Within PBEsol, Co_Fe in KFeO2 (potassium ferrite) (I-42d) (1 in 8) is found to have a theoretical gap between filled and empty levels of 0.123 eV. The (010) surface of BaVS3 (Cmc21) (5.7 Å film) was studied in PBEsol+DMFT, where its largest lasting moment of a d shell in the paramagnet equals 0.779 μB, its largest instantaneous moment of a d shell equals 1.833 μB and its mass enhancement of the quasiparticles equals 1.802. Within PET-OMat-S (machine-learned potential), WPt5 (Cmmm) (remark: without LO-TO splitting) is found to have a highest zone-center phonon of 175 cm-1. V_S⁰ (site 1 of 2) in Y8Ge3PS4 (R-3m) (32-atom cell, from the pure elements) was studied in PET-OMat-S (machine-learned potential), where its formation energy equals 4.53 eV. WMo2Ga (P42/mmc) was studied in r2SCAN, where its theoretical band gap equals 0.00 eV. Si_Pb in plattnerite (lead dioxide) (1 in 8) was studied in LDA (remark: doubtful), where its substitution energy equals -4.43 eV. The (11-20) face of LaPtPdIn (R3m) (9.2 Å film) was studied in PBEsol, where its density of states within about 0.2 eV of the Fermi level equals 0.581 states/eV per atom. Pt_Co in Fe7Co (Fmmm) (1 in 4) was studied in r2SCAN (remark: doubtful: it relaxed to a cell whose proportions differ from the given one's by over 8%), where its substitution energy equals -0.60 eV. Within N12, Si_i⁰ in CaLaAgSi3 (Fmmm) (24-atom cell, from the pure elements) is found to have a formation energy of 1.91 eV. Nb5Pd4As4 (I4/m) was studied in r2SCAN, where its formation energy equals -0.58 eV/atom. Within r2SCAN+D3(BJ)-ATM, the (100) face of Be3ZnO4 (I-42m) (4.0 Å film) is found to have a surface energy of 3.28 J/m2. Within rVV10, MgZrPd2 (Fm-3m) is found to have a density of states within about 0.2 eV of the Fermi level of 0.666 states/eV per atom and a mean Fermi velocity of 4.985 10⁵ m/s.